crystal & space group & system & functional & remark & result & experiment \\
\hline
ordered NiS0.5Se0.5 & P-6m2 & - & GGA-PBEsol & - & lowest zone-center optical phonon frequency (negative if imaginary) 98.02 cm-1 & - \\
palladium thiophosphate & P-3m1 & 2D slab, 1-layer slab & r²SCAN+D3(BJ) & - & IP 6.73 eV & - \\
thortveitite-type cadmium diarsenate & - & - & LDA & doubtful: it includes the strain energy of another functional's geometry & formation enthalpy -1.43 eV atom⁻¹ & - \\
MnP-type nickel monogermanide & - & (010) surface, film thickness 6.9 Å & LDA & - & average DOS within approximately ±0.4 eV of the Fermi level 0.522 states/eV per atom & - \\
Sn2Si4C3Ge3 & Pmm2 & - & GGA-PBEsol & - & lattice constant a 3.620 angstrom; lattice constant b 11.13 angstrom; lattice constant c 5.084 angstrom & - \\
BaNCSCl & P21/m & neutral carbon-on-nitrogen antisite, 30 atoms per supercell & GGA-PBEsol & - & average outward displacement of the defect's nearest neighbors 0.050 angstrom; maximum host-atom displacement Δr_max 0.230 angstrom & - \\
ordered Ga0.5Al0.125In0.375N & R-3m & - & PET-OMat-S+D3(BJ) (machine-learned potential) & - & highest Γ-point phonon frequency of the simulation cell 611.0 cm-1 & - \\
strontium lanthanum palladium arsenide (SrLaPd4As4) & C2/m & (010) surface, film thickness 6.5 Å & GGA-PBEsol & - & average DOS within approximately ±0.2 eV of the Fermi level 0.513 states/eV per atom & - \\
alpha-AgF2 & Pbca & sheet, 2 layers & rev-vdW-DF2 & - & cleavage energy 0.53 J/m2 & - \\
rock salt baria & Fm-3m & - & HSE & - & theoretical energy band gap 3.25 eV & band gap = 4.2 eV (single crystal) \\
hcp nickel & P63/mmc & (0001) surface, film thickness 4.0 Å & GGA-PBE & doubtful: it includes the strain energy of another functional's geometry & surface energy 1.76 J/m2 & Ni (Fm-3m): mean surface energy = 1.86 J/m² (in ultra high vacuum or helium) \\
VCo2NiSi2 & P21/m & (010) surface, 7.1 Å film & r²SCAN & doubtful: it includes the strain energy of another functional's geometry & surface energy 2.59 J/m2 & - \\
Cd5ZnSSe5 & Cm & - & GGA-PBE & - & lattice constant a 22.36 angstrom; lattice constant b 4.291 angstrom; lattice constant c 7.448 angstrom; β angle of the conventional unit cell 109.4 deg & - \\
barium nickel arsenide (BaNi2As2) & C2/m & (001) surface, film thickness 11.9 Å & GGA-PBE & - & average DOS within approximately ±0.2 eV of the Fermi level 0.677 states/eV per atom & - \\
antimony tritelluride & Immm & (010) surface, film thickness 12.5 Å & GGA-PBEsol & doubtful & average DOS within approximately ±0.2 eV of the Fermi level 0.569 states/eV per atom & - \\
PdNiGe2 & P21/m & - & LDA & doubtful: it includes the strain energy of another functional's geometry & formation enthalpy -0.44 eV atom⁻¹ & - \\